Calculated properties

(112)-oriented ScHfAlSi2 surface [#44] | r2SCAN | surface energy σ: 1.60 J m⁻²